DFT results

Calculations on Ru adatom on free-standing monolayer 2H-MoS2 with HSE06 (remark: a hybrid suits the metal reservoir poorly; not checked against measurements) yield a neutral defect formation energy (hcp ruthenium reference) of 3.35 eV.
With r2SCAN+rVV10, we obtain for W_Hf defect in a free-standing 1T-HfS2 monolayer (remark: a lower bound, as the guest's own compounds aren't counted; not checked against measurements) a ΔEf, neutral charge state, Hf-rich, W supplied by bcc W of 4.55 eV and a ΔEf, neutral charge state, S-rich, W supplied by bcc W of -0.66 eV.
With r2SCAN+rVV10, we obtain for F_Se defect in a free-standing 1T-ZrSe2 monolayer (remark: depends on the cell's size; a lower bound, as the guest's own compounds aren't counted; not checked against measurements) a formation energy at q = 0 under zirconium-rich conditions with F2 gas as the fluorine source of -4.79 eV and a formation energy at q = 0 under selenium-rich conditions with F2 gas as the fluorine source of -2.55 eV.
With rev-vdW-DF2, we obtain for Zn on B's site beside a vacancy of N in free-standing monolayer h-BN (remark: a lower bound, as the guest's own compounds aren't counted; not checked against measurements) a formation energy E_f of the neutral defect in the B-rich limit, relative to hcp Zn of 5.21 eV and a formation energy E_f of the neutral defect in the N-rich limit, relative to hcp Zn of 5.21 eV.
With HSE06, we obtain for a single Au atom adsorbed on free-standing puckered SnSe monolayer (remark: not checked against measurements) a formation energy of the neutral defect relative to bulk fcc Au of 1.62 eV.
Calculations on Si substituting for Se in free-standing monolayer InSe with r2SCAN+rVV10 (remark: a lower bound, as the guest's own compounds aren't counted; not checked against measurements) yield an energy of formation when neutral, indium-rich, taking silicon from its diamond-structure crystal of 2.10 eV and an energy of formation when neutral, selenium-rich, taking silicon from its diamond-structure crystal of 3.30 eV.
Calculations on 2% biaxially tensile-strained free-standing ML 2H-WS2 containing one C_S defect with rev-vdW-DF2 (remark: a lower bound, as the guest's own compounds aren't counted; not checked against measurements) yield an E_f(q=0) under W-rich conditions with graphite as the C reference of 2.41 eV and an E_f(q=0) under S-rich conditions with graphite as the C reference of 3.64 eV.
With HSE06, we obtain for free-standing GaS monolayer with an Ga adatom (remark: not checked against measurements) a ΔEf (q = 0, solid Ga reference) of 2.10 eV, a formation energy of the neutral defect under Ga-rich conditions of 2.10 eV and a formation energy of the neutral defect under S-rich conditions of 3.64 eV.
With r2SCAN+rVV10, we obtain for phosphorus-doped penta-PdSe2 monolayer, phosphorus on the selenium site, free-standing (remark: not checked against measurements) a formation energy when neutral (from black P and solid Se) of 0.60 eV.
Calculations on Nb_Mo with an adjacent Se vacancy in freestanding single-layer 2H-MoSe2 with rev-vdW-DF2 (remark: not checked against measurements) yield a formation energy when neutral (from bcc Nb, bcc Mo and solid Se) of 2.23 eV.
Calculations on 4% biaxially tensile-strained free-standing ML 2H-WSe2 containing one C_Se defect with r2SCAN+rVV10 (remark: a lower bound, as the guest's own compounds aren't counted; not checked against measurements) yield an E_f(q=0) under W-rich conditions with graphite as the C reference of 2.51 eV and an E_f(q=0) under Se-rich conditions with graphite as the C reference of 3.26 eV.
Calculations on Cr_Hf defect in a free-standing 1T-HfSe2 monolayer with r2SCAN+rVV10 (remark: depends on the cell's size; not checked against measurements) yield a formation energy when neutral (from bcc Cr and hcp Hf) of 2.85 eV.